Computed values

With r²SCAN, we obtain for the point defect Ni(Sb)× (site 2 of 3) in La2NiCdSb4 (P-4m2, #115) (32 atoms per supercell) a density of electronic states g(E) within roughly 0.4 eV on either side of the Fermi level of 0.513 states/eV per atom. Calculations on the point defect Ti(Ca) in CaNiAsN (P4/nmm, #129) (site fraction 1/8) with PBEsol yield a density of electronic states g(E) within roughly 0.4 eV on either side of the Fermi level of 0.370 states/eV per atom. Calculations on the point defect Ti(Sc) (site 2 of 2) in Sc6AsS5 (C2/m, #12) (doped with 16.7% titanium) with vdW-DF2 yield a density of electronic states g(E) within roughly 0.4 eV on either side of the Fermi level of 0.620 states/eV per atom. With r2SCAN+rVV10+SOC, we obtain for YAu2GaAl (P4/nmm, #129) a density of electronic states g(E) within roughly 0.4 eV on either side of the Fermi level of 0.408 states/eV per atom. With r2SCAN+rVV10, we obtain for the point defect Ga(Zn) (site 2 of 2) in MgRh4Zn2Ge (P4/mmm, #123) (site fraction 1/8) a density of electronic states g(E) within roughly 0.4 eV on either side of the Fermi level of 0.275 states/eV per atom. Calculations on rock-salt TiC with rev-vdW-DF2 yield a density of electronic states g(E) within roughly 0.4 eV on either side of the Fermi level of 0.162 states/eV per atom. With r²SCAN, we obtain for UAuCu4 (F-43m, #216) (remark: not the ground state) a density of electronic states g(E) within roughly 0.4 eV on either side of the Fermi level of 0.947 states/eV per atom, an electron spin polarization in an energy window around E_F of 50.27 % and a largest local magnetic moment (spin contribution) of 2.057 Bohr magnetons. With r2SCAN+rVV10, we obtain for the point defect I(Te)× in CoTeI (Pmmn, #59) (24 atoms per supercell) a density of electronic states g(E) within roughly 0.4 eV on either side of the Fermi level of 0.372 states/eV per atom, an electron spin polarization in an energy window around E_F of 12.56 %, a net magnetic moment of the simulation cell (spin only) of 1.86 Bohr magnetons and a largest local magnetic moment (spin contribution) of 0.587 Bohr magnetons. Calculations on VAu6Cu (Pmmm, #47) with AM05 yield a density of electronic states g(E) within roughly 0.4 eV on either side of the Fermi level of 0.702 states/eV per atom and a largest local magnetic moment (spin contribution) of 2.510 Bohr magnetons. With r2SCAN+D3(BJ), we obtain for VTe2 (P-6m2, #187) a density of electronic states g(E) within roughly 0.4 eV on either side of the Fermi level of 0.402 states/eV per atom, an electron spin polarization in an energy window around E_F of 60.06 % and a largest local magnetic moment (spin contribution) of 1.367 Bohr magnetons. Calculations on Zn substituting for Nb in 1T-NbS2 (P-3m1) (25% Zn) with LDA yield a density of electronic states g(E) within roughly 0.4 eV on either side of the Fermi level of 0.349 states/eV per atom. Calculations on the point defect v(Al)× in ZnGa8Al2 (P4/mmm, #123) (33 atoms per supercell) with r2SCAN+SOC yield a density of electronic states g(E) within roughly 0.4 eV on either side of the Fermi level of 0.363 states/eV per atom. Calculations on the point defect Ti(V) (13-fold site) in a sheet of V3S2 (doped with 16.7% titanium) with MS-PBEl yield a density of electronic states g(E) within roughly 0.4 eV on either side of the Fermi level of 0.661 states/eV per atom. Calculations on the point defect Li(Pt) in L12 Pt3Al (site fraction 1/24) with r²SCAN yield a density of electronic states g(E) within roughly 0.4 eV on either side of the Fermi level of 0.533 states/eV per atom. Calculations on the point defect Hg(Al) (next to 8 Al and 4 Ti) in TiMoAl6 (P4/mmm, #123) (site fraction 1/24) with r²SCAN yield a density of electronic states g(E) within roughly 0.4 eV on either side of the Fermi level of 0.305 states/eV per atom. Calculations on La2Ag3Zn4In (P-4m2) with PBEsol+D3(BJ) yield a density of electronic states g(E) within roughly 0.4 eV on either side of the Fermi level of 0.697 states/eV per atom.